{"formula": "H2HgF4", "sg": "C2/m", "xc": "rVV10", "remark": "doubtful", "hole effective mass (harmonic mean over directions) [mₑ]": 3.780}
{"formula": "CaLiAs", "sg": "P6_3/mmc", "xc": "GGA-PBEsol", "hole effective mass (harmonic mean over directions) [mₑ]": 0.197}
{"formula": "BeMg2Te3", "sg": "Cc", "xc": "r²SCAN", "hole effective mass (harmonic mean over directions) [mₑ]": 0.450}
{"formula": "ordered MgIn1.5Ga0.5O4", "sg": "R-3m", "xc": "GGA-PBEsol", "hole effective mass (harmonic mean over directions) [mₑ]": 1.326, "Hill shear modulus [GPa]": 62.73, "aggregate Young's modulus Y (VRH) [GPa]": 164.7, "C11 [GPa]": 238.8, "C12 [GPa]": 106.9}
{"formula": "Sn2S5", "sg": "C2/m", "xc": "GGA-PBEsol", "hole effective mass (harmonic mean over directions) [mₑ]": 0.532, "Hill shear modulus [GPa]": 11.92, "aggregate Young's modulus Y (VRH) [GPa]": 29.46, "Poisson's ratio (Voigt–Reuss–Hill average)": 0.236, "longitudinal wave speed cL in a polycrystal [km s⁻¹]": 3.018}
{"formula": "HgAg2SiS4", "sg": "I-42m", "xc": "LDA", "remark": "doubtful: the gap is so narrow that the bands may be inverted", "hole effective mass (harmonic mean over directions) [mₑ]": 1.062}
{"formula": "ordered SnS1.75Te0.25", "sg": "R3m", "xc": "BLYP", "hole effective mass (harmonic mean over directions) [mₑ]": 1.030}
{"formula": "IrZrLiSi", "sg": "F-43m", "xc": "vdW-DF-cx", "hole effective mass (harmonic mean over directions) [mₑ]": 0.670}
{"formula": "ordered Cs2AuP0.5Sb0.5", "sg": "Amm2", "xc": "optB88-vdW", "hole effective mass (harmonic mean over directions) [mₑ]": 1.052}
{"formula": "Na2KPOS3", "sg": "Cm", "xc": "r²SCAN+D3(BJ)-ATM", "hole effective mass (harmonic mean over directions) [mₑ]": 1.279}
{"formula": "CuYOSe", "sg": "P4/nmm", "xc": "GGA-PBEsol", "hole effective mass (harmonic mean over directions) [mₑ]": 0.526, "Hill shear modulus [GPa]": 41.53, "aggregate Young's modulus Y (VRH) [GPa]": 108.5, "C11 [GPa]": 191.5, "C12 [GPa]": 57.00}
{"formula": "TaLiN2", "sg": "I-42d", "xc": "MN12-L", "hole effective mass (harmonic mean over directions) [mₑ]": 1.487}